r2SCAN+rVV10 predicts that a film of NbIr3(110) [Pm-3m] on Sb(0001) [R-3m] has a W_sep of 3.27 J m⁻², a shortest film–substrate distance of 2.68 Å and a contact potential across the interface of 0.450 eV.
r2SCAN+rVV10 predicts that a film of Sr2TiO4(001) [I4/mmm] on K2HgO2(001) [I4/mmm], lattice match 2 has a W_sep of 0.312 J m⁻², a shortest film–substrate distance of 2.71 Å and an interface dipole of 0.903 eV.
r2SCAN+rVV10 predicts that a film of BaF2(111) [Fm-3m] on La3TaO7(110) [Cmcm], lattice match 2 has a W_sep of 0.642 J m⁻², a shortest film–substrate distance of 2.44 Å and an interface dipole of -0.541 eV.
r2SCAN+rVV10 predicts that a film of Ni3Si(110) [Pm-3m] on Fe3Al2Si4(010) [Cmcm] has a W_sep of 4.79 J m⁻², a shortest film–substrate distance of 2.30 Å and a contact potential across the interface of 0.116 eV.
r2SCAN+rVV10 gives a film of Ni3Sn4(20-1) [C2/m] on BaSi2O5(100) [Pnma] (remark: this method failed a lab check: work of separation) a W_sep of 0.477 J m⁻².
r2SCAN+rVV10 predicts that a film of Ti3AlN(100) [Pm-3m] on GeTe(100) [Fm-3m] (remark: this method failed a lab check: work of separation) has a W_sep of 1.56 J m⁻².
r2SCAN+rVV10 gives a film of YB4(001) [P4/mbm] on ScNbO4(010) [P2/c] (remark: this method failed a lab check: work of separation) a W_sep of 2.02 J m⁻².
r2SCAN+rVV10 predicts that a film of Ti3AlC2(0001) [P63/mmc] on C(0001) [P63/mmc], lattice match 2 has a W_sep of 2.18 J m⁻², a shortest film–substrate distance of 2.20 Å and a contact potential across the interface of 0.217 eV.
r2SCAN+rVV10 predicts that a film of LaZn(111) [Pm-3m] on CaCrO4(110) [I41/amd] (remark: this method failed a lab check: work of separation) has a W_sep of 3.10 J m⁻².
r2SCAN+rVV10 predicts that Amm2 BaTiO3(100) on P213 ZrOS(100), fit 2 has a W_sep of 2.16 J m⁻², a shortest film–substrate distance of 1.97 Å and an interface dipole of 0.240 eV.
r2SCAN+rVV10 predicts that P-4m2 Si3Ge(112) [diamond structure (110)] on Fm-3m SnTe(110) has a W_sep of 1.21 J m⁻², a shortest film–substrate distance of 2.57 Å and an interface dipole of 0.432 eV.
r2SCAN+rVV10 predicts that P63/mmc Mg(10-11) on F-43m CdS(110), fit 3 (remark: this method failed a lab check: work of separation) has a W_sep of 1.08 J m⁻².
r2SCAN+rVV10 gives a film of AlO2H(100) [Pnma] on InP(110) [F-43m] a W_sep of 0.640 J m⁻², a shortest film–substrate distance of 2.33 Å and an interface dipole of -0.898 eV.
r2SCAN+rVV10 predicts that a film of ZnAl2O4(110) [Fd-3m] on BaTiO3(110) [P4mm], lattice match 2 has a W_sep of 2.83 J m⁻², a shortest film–substrate distance of 1.82 Å and an interface dipole of 1.44 eV.
r2SCAN+rVV10 gives a film of BiTi8O7(010) [Cmmm] on Mo(111) [Im-3m] a W_sep of 2.72 J m⁻², a shortest film–substrate distance of 2.17 Å and a contact potential across the interface of -0.809 eV.
r2SCAN+rVV10 gives a film of Hf5Ge3(10-10) [P63/mcm] on BaB2Se6(001) [Cmce] (remark: this method failed a lab check: work of separation) a W_sep of 2.94 J m⁻².
r2SCAN+rVV10 gives a film of RbTmO2(10-14) [R-3m] on LaAlO3(110) [Pm-3m] a W_sep of 0.939 J m⁻², a shortest film–substrate distance of 2.23 Å and an interface dipole of -2.18 eV.
r2SCAN+rVV10 predicts that a film of Sr3SnO(100) [Pm-3m] on Ti2AlC(0001) [P63/mmc] has a W_sep of 2.07 J m⁻², a shortest film–substrate distance of 2.90 Å and a contact potential across the interface of -1.52 eV.
r2SCAN+rVV10 predicts that a film of NbRu(101) [P4/mmm] on Sr2TiO4(001) [I4/mmm] (remark: this method failed a lab check: work of separation) has a W_sep of 1.71 J m⁻².
r2SCAN+rVV10 predicts that Pm-3m TiRe(110) on R3c LiTaO3(11-20) (remark: this method failed a lab check: work of separation) has a W_sep of 2.49 J m⁻².
r2SCAN+rVV10 gives a film of Si(100) [Fd-3m] on ZnO(11-20) [P63mc] a W_sep of 1.94 J m⁻², a shortest film–substrate distance of 1.71 Å and an interface dipole of 0.491 eV.
r2SCAN+rVV10 gives Pm-3m LaSn3(110) on Fd-3m MgAl2O4(110) (remark: this method failed a lab check: work of separation) a W_sep of 0.958 J m⁻².
r2SCAN+rVV10 predicts that a film of CuS2(100) [Pa-3] on CaHCl(001) [P4/nmm] (remark: this method failed a lab check: work of separation) has a W_sep of 0.206 J m⁻².
r2SCAN+rVV10 gives a film of ZrNi3(0001) [P63/mmc] on MoSi2(110) [I4/mmm] a W_sep of 4.14 J m⁻², a shortest film–substrate distance of 2.42 Å and a contact potential across the interface of 0.530 eV.
r2SCAN+rVV10 gives a film of ScSi(111) [Cmcm] on Cu(100) [Fm-3m], lattice match 2 a W_sep of 2.64 J m⁻², a shortest film–substrate distance of 2.25 Å and a contact potential across the interface of -0.508 eV.
r2SCAN+rVV10 predicts that a film of B6As(10-11) [R-3m] on MgO(100) [Fm-3m] has a W_sep of 0.417 J m⁻², a shortest film–substrate distance of 2.77 Å and an interface dipole of 0.143 eV.
r2SCAN+rVV10 gives a film of LiH(100) [Fm-3m] on Ge(111) [Fd-3m], lattice match 3 a W_sep of 0.765 J m⁻², a shortest film–substrate distance of 1.65 Å and an interface dipole of -1.28 eV.
r2SCAN+rVV10 gives a film of HfSi(210) [Pnma] on Cu(100) [Fm-3m] a W_sep of 3.08 J m⁻², a shortest film–substrate distance of 2.34 Å and a contact potential across the interface of -0.484 eV.
r2SCAN+rVV10 predicts that P-3m1 TiSe2(0001) on Fm-3m AgBr(111) (remark: this method failed a lab check: work of separation) has a W_sep of 0.358 J m⁻².
r2SCAN+rVV10 predicts that a film of HfSe2(0001) [P-3m1] on CdS(11-20) [P63mc] has a W_sep of 0.248 J m⁻², a shortest film–substrate distance of 3.44 Å and an interface dipole of -0.264 eV.
r2SCAN+rVV10 predicts that Pmn21 TaIrTe4(001) on Fm-3m Cu(111), fit 2 has a W_sep of 1.10 J m⁻², a shortest film–substrate distance of 2.57 Å and a contact potential across the interface of -0.306 eV.
r2SCAN+rVV10 predicts that a film of Sn(100) [I41/amd] on ThGe(100) [Fm-3m] has a W_sep of 1.42 J m⁻², a shortest film–substrate distance of 3.24 Å and a contact potential across the interface of 0.156 eV.